Simulation summary

## MoAs2S [P-1, #2]
HSE06+D3 results
volume: 18.9 Å³ per atom

## Ni2Nb9S6 [P-62m], (10-10) surface, no spin
r2SCAN+rVV10 results
work function: 4.38 eV

## HfNiB2 [Cmcm, #63], (131) slab, spin polarisation off
r²SCAN results
work function: 4.41 eV

## Na2BiSbSe4 [Imma, #74]
HSE results
calculated least direct gap: 1.84 eV

## GeNb7S16 [P-1]
r2SCAN+rVV10 results
shear modulus: 27 GPa
Young's modulus: 67 GPa

## MnSn [Pnma, #62], (001) slab
r²SCAN results
surface energy: 0.74 J/m²

## RuIrTe4 [P21/c, #14], (001) slab
r2SCAN+rVV10 results
surface energy: 0.89 J/m²

## Ti2AsTe [P-6m2, #187]
r²SCAN results
shear modulus: 53 GPa
Young's modulus: 131 GPa

## Ca2SnTe3 [P-3m1, #164], (01-12) slab
r2SCAN+rVV10 results
ionization potential: 4.35 eV

## LiCe2AlV4O16 [C2/m, #12]
HSE results
net magnetic moment: 0.00 μB per atom

## Ti2OsIr2Ge2 [I-42d, #122]
r²SCAN results
bulk modulus: 222 GPa

## SrHo2Te4 [R-3m, #166]
r2SCAN+rVV10 results
remark: 4f moments left out
net magnetic moment: 0.00 μB per atom

## NiCuSb2 [P-3m1, #164], (10-13) slab, spin polarisation off
r²SCAN results
surface energy: 0.80 J/m²

## CaHgTe2 [C2/m, #12]
r2SCAN+rVV10 results
volume: 33.5 Å³ per atom

## Mg7Zn10As2Te14 [Fmm2, #42]
DD-r2SCANH with spin-orbit coupling results
calculated band gap: 2.24 eV

## Li4Zn3S5 [R3m]
r²SCAN results
density: 3.13 g/cm³
energy above competing phases: 46 meV/atom
cohesive energy: 3.33 eV/atom